Computed values

Within hybrid DFT (HSE06), MnNiO2 in Cmmm (at 8 GPa) is found to have a net magnetization of 1.25 μB per atom.
Within AM05, AuMnSb in P4/nmm, no. 129 (remark: not the ground state) is found to have a net magnetization of 1.06 μB per atom.
Within AM05, CrHfAs2 in P-3m1, no. 164 is found to have a net magnetization of 0.00 μB per atom.
TaIrCoNi in I-4m2, no. 119 was studied in DFT (LDA), where its net magnetization equals 0.20 μB per atom.
Ti3ReAu2 in P4/mmm, no. 123 was studied in PBEsol+SOC, where its net magnetization equals 0.15 μB per atom.
Within MS-B86bl, spinel MgV2O4 (uniaxial strain ∥ [001]: -0.8%) (remark: not the ground state) is found to have a net magnetization of 0.57 μB per atom.
Within SCAN+rVV10, MnGe2I6 in C2/m, no. 12 is found to have a net magnetization of 0.56 μB per atom.
Experiment gives Co2MnGa (Fm-3m) a saturation moment per atom of 1.01 μB (L21, spontaneous magnetisation at 4.2 or 5 K). Within optB86b-vdW, Heusler Co2MnGa in Fm-3m is found to have a net magnetization of 1.02 μB per atom.
Within HSE12s, NbCoGa2 in P4/mmm, no. 123 (uniaxial strain ∥ [100]: -3%) is found to have a net magnetization of 0.39 μB per atom.
BaIrSnO6 in P312, no. 149 was studied in DFT (LDA) (remark: not the ground state), where its net magnetization equals 0.17 μB per atom.
Within DFT (PBEsol), Co4Ni in Immm (+2.4% biaxial strain in the (100) plane, other dimensions held) is found to have a net magnetization of 1.46 μB per atom.
Within HSE12, MoRu in Pm-3m, no. 221 is found to have a net magnetization of 0.80 μB per atom.
Hf3MnO in Pm-3m, no. 221 was studied in PBEsol+SOC, where its net magnetization equals 0.51 μB per atom.
Within rev-vdW-DF2, CuHfO3 in R3c is found to have a net magnetization of 0.20 μB per atom.
Within DFT (r2SCAN), LiCo2GaO4 in I-42m, no. 121 (remark: not the ground state) is found to have a net magnetization of 0.75 μB per atom.
K2V2Br5Cl in Amm2, no. 38 (lattice parameters set to Rb2V2Br5Cl values) was studied in DFT (PBEsol), where its net magnetization equals 0.60 μB per atom.
Within hybrid DFT (HSE06), Mn2NiAl3 in P4/mmm, no. 123 is found to have a net magnetization of 1.25 μB per atom.
LaPdMnGe2 in I-4m2, no. 119 (+1% biaxial strain parallel to (110)) was studied in DFT (PBEsol), where its net magnetization equals 0.74 μB per atom.
Within DFT (r2SCAN), NbFePtPd in I-4m2 is found to have a net magnetization of 0.49 μB per atom.
TaCrMn in Imma, no. 74 was studied in DFT (PBEsol), where its net magnetization equals 0.25 μB per atom.
CrAu5 in Pmmm, no. 47 was studied in AM05, where its net magnetization equals 0.00 μB per atom.
Within SCAN+rVV10, Cs2BaMnBr6 in P-3m1, no. 164 is found to have a net magnetization of 0.50 μB per atom.
Within DFT (LDA), Sr8Co3Ru in Pm-3m (on the lattice of Sr8RuIr3) (remark: doubtful) is found to have a net magnetization of 0.11 μB per atom.
Within DFT (r2SCAN), NiPtO3 in R-3, no. 148 is found to have a net magnetization of 0.00 μB per atom.